cubic AlSc (#221), dissolved Re, element-rich limits at μ$_i$ = μ$_i$(pure element) or where a vacancy formation energy reaches zero, other compounds neglected / r2SCAN meta-GGA (remark: this method missed its lab check; this route is in doubt) / activation energy for Sc-vacancy-mediated diffusion at equilibrium under Sc-rich conditions, referenced to the most stable site 5.47 eV / equilibrium activation energy for diffusion by the Sc vacancy mechanism, relative to its most stable site (Al-rich limit) 2.52 eV